crystal & symmetry & functional & result \\
\hline
Ba$_{2}$ZnP$_{2}$ & #36 & r²SCAN+rVV10 and r²SCAN & maximum thickness-shear-mode (TSM) coupling coefficient k² 11.5 %; maximum e$_{31}$,f of a clamped film 0.86 C/m²; maximum energy harvesting figure of merit 5.0 GPa \\
SrAgF$_{4}$ & #140 & r2SCAN & first-neighbor distance r(Ag–F) 2.09 angstrom; first-neighbor distance r(Sr–F) 2.49 angstrom \\